{"compound": "orthorhombic ordered K0.5Li0.5CuBr2", "space_group": "I222", "system": "under uniaxial strain of +0.5% in the [010] direction", "method": "PBEsol+D3", "V/N [Å^3/atom]": 24.4}
{"compound": "tetragonal Fr2RbBiH5F", "space_group": "I4mm", "method": "r2SCAN", "E_form [eV per atom]": -0.49}
{"compound": "tetragonal CuCd2GaS4", "space_group": "I-4", "method": "PBEsol", "remark": "doubtful: two programs disagree under PBEsol", "V/N [Å^3/atom]": 21.2}
{"compound": "orthorhombic ordered Mg0.25Cd0.25Zn0.5O", "space_group": "Pmm2", "method": "B1WC", "theoretical Eg (direct) [eV]": 1.998}